Formula, Symmetry, Case, Method, Remark, Change of the net moment by a vacancy [μB]
LaBiS3, Pnma, neutral S vacancy, r2SCAN+rVV10, -, 0.00
Ag₂Ba, #191, Vac_Ba[0], r²SCAN, -, 0.00
Se₄SiZn₂, #82, Vac_Zn[0], r²SCAN, -, 2
AsCuIn₂Te₂, #119, Vac_Cu[0], r²SCAN, -, 0.00
N₆WZr₃, #36, Vac_N[0], r²SCAN, -, 1
BiGeKTe₃, #156, Vac_Te[0], r²SCAN, -, 0.00
Fe4Ta2O9, P-1, neutral O vacancy, r²SCAN, -, 0.00
NdCu4Ag, F-43m, neutral Cu vacancy, r²SCAN, 4f moments left out, 0.00
AlAsSZn, #160, Vac_S[0], r²SCAN, -, 0.00
Y3Hf5N8, R-3m, neutral N vacancy, r²SCAN, -, 0.00
AgAlSeS, Cc, neutral Ag vacancy, r2SCAN+rVV10, -, 0.00
ordered MgTe₀.₇₅Se₀.₂₅, #115, Vac_Mg[0], r2SCAN+rVV10, -, 2